Calculated properties

TASK on r2SCAN+rVV10 geometries gives the TiN/o-Hf0.5Zr0.5O2/TiN stack in short circuit ((001)-oriented Pca2_1 film, Ti-terminated (111) electrodes) (8 cation planes thick, ordered alloy, rock-salt TiN strained to fit the film, abrupt single-domain model, polarization counted from cubic fluorite, with Sc in place of all the outermost cations and 1/2 O removed for each outermost cation at its top interface, polarized toward the top interface) (remark: the same calculation in HSE06 missed its lab check; electrons in the film probably pin an interface's barrier; the film became distorted at an interface) an electron barrier (interface that the polarization points away from) of 1.06 eV, an electron barrier (interface that the polarization points toward) of 0.45 eV, a hole barrier (interface that the polarization points away from) of 4.27 eV and a hole barrier (interface that the polarization points toward) of 4.87 eV.
r2SCAN ΔSCF on r2SCAN+rVV10 geometries gives a Cl atom (in Cl5Si2; bonded to Si; one of 5 alike) of the adsorbed product of the step O-H* + Si2Cl6 → O-Si(SiCl3)Cl2* + HCl (SiCl3 = trichlorosilyl) on OH/H-terminated Ge(100)-(2×1) (one of each per dimer, all OH on the same side of the dimer row) (coverage 0.78 per nm²) (remark: its lab check passed, but had no case like this; the product may have lower forms) a core-level Cl 2p3/2 binding energy (from the vacuum level of the adsorbate-free surface, calibrated to one measured line) of 205.31 eV.
PBEsol (partly with r2SCAN force constants) + T-matrix and Boltzmann transport predicts that Cl on C's site in 4H-SiC (P63mc) (4H polytype, hexagonal (h) C site, charge -1, no free-carrier scattering, averaged over directions) (remark: the same calculation in r2SCAN missed its lab check on dopants that give free carriers; the defect's scattering is probably a little low; from a small supercell, whose images affect the defect strongly) has a threshold defect concentration (lowering the lattice thermal conductivity at 300 K by 10%) of 3.6e+18 cm⁻³ and a threshold defect concentration (lowering the lattice thermal conductivity at 300 K by 50%) of 6.6e+19 cm⁻³.
ωB97M-V//r2SCAN+rVV10 predicts that the etch reaction GaF3(s) + pyridine(g) → GaF3(py)(g) (py = pyridine) of bulk GaF3 (R-3c) (remark: only r2SCAN+rVV10 has a lab check's verdict) has an overall reaction energy per atom removed of 0.96 eV.
r2SCAN on HSE06 geometries predicts that Zr-site La neighboring Zr-site Nb (LaZr–NbZr) in monoclinic ZrO2 (No. 14) (charge +1, spin 1/2, about C1 symmetry, nucleus: Zr with 7 O at 2.03 to 2.26 Å, 2.26 Å from the atom with the most spin) (remark: a lower, rearranged state exists; the isotropic part is numerically unsure by about 3 MHz; the isotropic part lacks core polarization; in a test radical the isotropic part was over 25% off the all-electron value) has an isotropic ⁹¹Zr hyperfine coupling a of 4.58 MHz.
G0W0@ωB97X-D3(BJ)//ωB97X-D3(BJ) gives gaseous SiEt3 (name: triethylsilicon) (remark: not checked against measurements) a binding energy of occupied level 13 (counted from the highest, with levels of like energy grouped) of 15.7 eV, a binding energy of occupied level 14 (counted from the highest, with levels of like energy grouped) of 16.0 eV, a binding energy of occupied level 15 (counted from the highest, with levels of like energy grouped) of 20.1 eV, a binding energy of occupied level 16 (counted from the highest, with levels of like energy grouped) of 20.6 eV, a binding energy of occupied level 17 (counted from the highest, with levels of like energy grouped) of 23.9 eV and a binding energy of occupied level 18 (counted from the highest, with levels of like energy grouped) of 24.3 eV.
r2SCAN+rVV10 gives an Al atom (in C2H6Al; bonded to 2 C, and to 2 Al of the surface) of the adsorbed product of the step AlHMe2 → AlMe2* + H* on clean Al(111) (coverage 0.91 per nm²) (remark: the product may have lower forms) a shortest bond length Al-C of 1.97 Å, a longest bond length Al-C of 1.98 Å, a shortest bond length Al-Al (to the surface) of 2.71 Å, a longest bond length Al-Al (to the surface) of 2.81 Å and a height above the adsorbate-free surface's top heavy atom of 2.3 Å.
PBEsol on r2SCAN geometries predicts that palladium impurity atoms dissolved in Rh-Al compound RhAl (No. 221) (rich limits set by the pure elements or spontaneous vacancies, ignoring other compounds) (remark: the same calculation in r2SCAN missed its lab check; may not be converged with the cell's size; this route is in doubt) has an equilibrium activation energy of diffusion by Al vacancies, from its most stable site (Rh-rich) of 3.20 eV and an equilibrium activation energy of diffusion by Al vacancies, from its most stable site (Al-rich) of 8.02 eV.
r²SCAN gives an O atom (bonded to 3 Zn; to 4 Zn without the defect; 1.56 Å from the defect) at interstitial H (charge +1; as a hydroxyl; nearest metals Zn at 2.4 Å, Zn at 2.5 Å, Zn at 2.5 Å, Zn at 2.6 Å and In at 2.7 Å) in non-crystalline In-Zn oxide of metal composition In:Zn = 1:5 (remark: not checked against measurements; a learned potential made the glass; without the cell's charged background, about 0.2 eV higher per unit of positive charge; with the core hole its sign may differ) an initial-state O 1s binding-energy shift (relative to its element's mean in the defect-free film) of -0.29 eV and an initial-state O 1s binding-energy shift (relative to the same atom without the defect) of -0.48 eV.
harmonic transition-state theory on rev-vdW-DF2 gives the reaction WF6* + H* → WF5* + HF* on W(110) (remark: this method missed its lab check on barriers; an adsorbed state has a lower form, perhaps behind a barrier; only an estimate, as no saddle converged; further bonds break past the saddle) a log10 of the forward rate constant in s⁻¹ (200 °C, per site at unit coverages) of 4.4, a log10 of the forward rate constant in s⁻¹ (300 °C, per site at unit coverages) of 5.9 and a log10 of the forward rate constant in s⁻¹ (400 °C, per site at unit coverages) of 6.9.
HSE gives interstitial O near the interface of SiO2 on 4H-SiC(1-100) (0.1 Å into the amorphous SiO2 from interface 2, bonded to 1 C + 2 Si at charge +2, bonded to 2 Si at charge -2) (remark: one site in one model) a net spin moment (charge state 0) of 0.00 μB, a length of the O atom's shortest bond, to C (charge state 0) of 1.365 Å and an intrinsic atomic orbital (IAO) charge of the O atom (charge state 0) of -0.64 e.
HSE predicts that Hf-site Ti neighboring H in an interstitial position (Ti(Hf)–H(i)) in baddeleyite-type HfO2 (net spin 0 μB at charge -1 and 1 μB at charge -2, in a metastable form at charge -1) (remark: one charge is never the lowest (negative U); the pair isn't bound at some charges; the host also self-traps holes; such values missed their lab check) has an emission width at 0 K (hole capture at charge -2) of 0.55 eV.